Computed values

crystal & system & theory & result \\
\hline
gaseous Zr(NMe2)3(hfac) & hfac: hexafluoroacetylacetonato & PBE0-D3(BJ) & shortest Zr-N distance, centre to ligand 2.020 Å; upper end of the range of central Zr to ligand N distances 2.045 Å; shortest Zr-O distance, centre to ligand 2.225 Å; upper end of the range of central Zr to ligand O distances 2.280 Å; IAO charge on the central Zr 1.43 e; Bader partial charge on the Zr centre 2.45 e \\
gaseous Zr(NHMe)4 & name: tetrakis(methylamido)zirconium & ωB97X-D3(BJ) & shortest center-to-ligand Zr-N distance 2.039 Å; longest center-to-ligand Zr–N distance 2.052 Å; smallest N–Zr–N bond angle 107 °; widest angle at zirconium between two Zr–N bonds 111 ° \\
gaseous Zr(NEtMe)4⁺ & doublet, cation of: tetrakis(ethylmethylamido)zirconium (TEMAZ) & ωB97X-D3(BJ) & shortest center-to-ligand Zr-N distance 2.007 Å; longest center-to-ligand Zr–N distance 2.273 Å; smallest N–Zr–N bond angle 101 °; widest angle at zirconium between two Zr–N bonds 116 ° \\
gaseous Zr(NMe2)3(NEtMe) & - & PBE0-D3(BJ) & shortest Zr-N distance, centre to ligand 2.048 Å; upper end of the range of central Zr to ligand N distances 2.056 Å; IAO charge on the central Zr 1.37 e; Bader partial charge on the Zr centre 2.39 e \\